Simulation summary

Task: estimate the DFT (PBEsol) result for VTiMnO4 [Cm] (+1.6% (010) biaxial strain).
Answer: theoretical bandgap energy 0.00 eV

Task: estimate the HSE06 hybrid DFT result for PbGeAl2F10 [C2] (with the lattice vectors of PbGeGa2F10).
Answer: theoretical bandgap energy 6.36 eV